Computed values

CaLaCu₃ (Cmcm, orthorhombic) by DFT-r2SCAN -> mean net atomic charge of Ca from Bader analysis 1.28 e, mean net atomic charge of La from Bader analysis 1.43 e, mean net atomic charge of Cu from Bader analysis -0.91 e
CsRbWS₄ (P2₁/m, monoclinic) by r2SCAN+rVV10 -> mean net atomic charge of Cs from Bader analysis 0.84 e, mean net atomic charge of Rb from Bader analysis 0.83 e, mean net atomic charge of W from Bader analysis 1.82 e, mean net atomic charge of S from Bader analysis -0.87 e